Computed values

When Cu5LiRb2Se6 (P-4m2, #115) is calculated with DFT-r2SCAN, the modulus of rigidity (G) is 10 GPa and the modulus of elasticity is 27 GPa.